First-principles data

- La₈GeSe₄S₃ in No. 166: r²SCAN+rVV10 nearest neighbours (La–S) 2.94 Å, nearest neighbours (La–Ge) 2.97 Å, nearest neighbours (La–Se) 3.06 Å
- C₁₃H₁₇NOS in No. 2: r²SCAN+rVV10 nearest neighbours (C–H) 1.08 Å, nearest neighbours (C–N) 1.33 Å, nearest neighbours (C–C) 1.39 Å, nearest neighbours (C–O) 1.42 Å, nearest neighbours (C–S) 1.68 Å
- Hf₃Ni₇ in No. 2: r²SCAN nearest neighbours (Ni–Ni) 2.39 Å, nearest neighbours (Hf–Ni) 2.57 Å
- Ag₅TeS₆ in No. 12: r²SCAN nearest neighbours (Ag–S) 2.53 Å, nearest neighbours (Te–S) 2.64 Å
- Ca₂AgScTe₄ in No. 10: r²SCAN+rVV10 nearest neighbours (Sc–Te) 2.95 Å, nearest neighbours (Ag–Te) 3.01 Å, nearest neighbours (Ca–Te) 3.10 Å
- Ba₅In₃ in No. 130: r²SCAN nearest neighbours (In–In) 2.83 Å, nearest neighbours (Ba–In) 3.67 Å
- HfTiFe4 in F-43m: r²SCAN nearest neighbours (Fe–Fe) 2.45 Å, nearest neighbours (Hf–Fe) 2.87 Å, nearest neighbours (Ti–Fe) 2.87 Å
- AuAsSe in Cm: r²SCAN+rVV10 nearest neighbours (As–Se) 2.41 Å, nearest neighbours (Au–As) 2.51 Å
- AgPuBr₄ in No. 12: r²SCAN+rVV10 nearest neighbours (Pu–Br) 2.83 Å, nearest neighbours (Ag–Br) 2.86 Å
- Ag3TiF8 in C222: r²SCAN nearest neighbours (Ti–F) 1.86 Å, nearest neighbours (Ag–F) 2.15 Å
- Sc₂Mn₃Si₄ in No. 14: r²SCAN nearest neighbours (Mn–Si) 2.41 Å, nearest neighbours (Sc–Si) 2.68 Å
- Sr₂AgTe₃ in No. 63: r²SCAN+rVV10 nearest neighbours (Ag–Te) 2.79 Å, nearest neighbours (Sr–Te) 3.25 Å
- KPuSn₂Cl₈ in No. 2: r²SCAN+U nearest neighbours (Sn–Cl) 2.52 Å, nearest neighbours (Pu–Cl) 2.74 Å, nearest neighbours (K–Cl) 3.09 Å
- RbLi6NpO6 in R-3m: r²SCAN+U nearest neighbours (Li–O) 1.97 Å, nearest neighbours (Np–O) 2.17 Å, nearest neighbours (Rb–Li) 3.04 Å
- SrIr₃Si₇ in No. 167: r²SCAN nearest neighbours (Ir–Si) 2.44 Å, nearest neighbours (Sr–Ir) 3.11 Å
- Ag₂AuS₂ in No. 139: r²SCAN+rVV10 nearest neighbours (Au–S) 2.31 Å, nearest neighbours (Ag–S) 2.56 Å
- Rh₃SnB in No. 166: r²SCAN nearest neighbours (Rh–B) 2.13 Å, nearest neighbours (Rh–Sn) 2.75 Å
- Zr₆CrAs₂ in No. 189: r²SCAN nearest neighbours (Zr–Cr) 2.64 Å, nearest neighbours (Zr–As) 2.85 Å
- Mg₂Ir₅B₂As in No. 127: r²SCAN nearest neighbours (Ir–B) 2.16 Å, nearest neighbours (Ir–As) 2.60 Å, nearest neighbours (Mg–B) 2.66 Å
- CrGe₂F₆ in No. 15: r²SCAN+U+rVV10 nearest neighbours (Ge–F) 1.81 Å, nearest neighbours (Cr–F) 1.99 Å
- Ca₂RhC₂ in No. 164: r²SCAN nearest neighbours (C–C) 1.30 Å, nearest neighbours (Rh–C) 2.01 Å, nearest neighbours (Ca–C) 2.66 Å
- CaZrPt2 in P4/mmm: r²SCAN nearest neighbours (Zr–Pt) 2.81 Å, nearest neighbours (Ca–Pt) 3.18 Å
- Nb2MnSi3 in P63/mmc: r²SCAN nearest neighbours (Mn–Si) 2.38 Å, nearest neighbours (Nb–Nb) 2.75 Å
- Pt₂Ag₃ in No. 166: r²SCAN nearest neighbours (Ag–Ag) 2.81 Å, nearest neighbours (Pt–Pt) 2.81 Å